Calculated properties

orthorhombic AlFe2B2 [Cmmm], -1.6% biaxial strain in the (001) plane
functional: MACE-MPA-0 (machine-learned potential)
strain-induced change in total energy: 6.336 meV atom⁻¹
average in-plane stress (σxx + σyy)/2 (tensile > 0): -7.622 GPa